At the r²SCAN level, KPbBi (space group P63mc) shows a theoretical electronic band gap of 0.32 eV.

At the HISS level, Lu₆AsS₄ (space group #63) shows a theoretical electronic band gap of 0.00 eV.

According to HISS, Co₃Si₂(101̄0) surface (space group #164) (film thickness 9.7 Å) has a theoretical electronic band gap of 0.00 eV.

According to HSE06, Ni₅Pt₃Pd₆Al₂ (space group #5) has a theoretical electronic band gap of 0.00 eV.

According to HSE06+D3(BJ), Zr₃S₂Se₄ (space group #146) has a theoretical electronic band gap of 1.22 eV.

According to r²SCAN+rVV10, LaNiSb(112̄0) surface (space group #194) (film thickness 4.4 Å) has a theoretical electronic band gap of 0.25 eV.

At the r²SCAN+rVV10 level, the (100) surface of La2Ni4P3 (space group I-4m2) (7.9 Å film) shows a theoretical electronic band gap of 0.00 eV.

At the HSE06 level, HgIn₂PbI₄ (space group #12) shows a theoretical electronic band gap of 1.80 eV.

At the HSE12s level, Pd₂NiAu(112̄0) surface (space group #166) (film thickness 6.9 Å) shows a theoretical electronic band gap of 0.00 eV.

According to r²SCAN, Ta₄VCrFe₂ (space group #123) has a theoretical electronic band gap of 0.00 eV.

At the HISS+SOC level, the (100) surface of KPdH (space group Cmcm) (13.6 Å film) shows a theoretical electronic band gap of 1.61 eV.

According to HSE06@PBE, a 2D sheet of Pb₈S₄TeSe₃ has a theoretical electronic band gap of 1.89 eV.

According to HISS, the (001) surface of Au4Cu4Ge (space group I4/mmm) (5.7 Å film) has a theoretical electronic band gap of 0.00 eV.

At the r²SCAN+SOC level, Mg₂Pd₅Al(100) surface (space group #55) (film thickness 10.8 Å) shows a theoretical electronic band gap of 0.00 eV.

At the BEEF-vdW level, ordered LaAs₀.₅Sb₀.₅ (space group #12) shows a theoretical electronic band gap of 0.00 eV.

According to PBEsol+DMFT, CoIn₈ (space group #189) has a theoretical electronic band gap of 0.00 eV.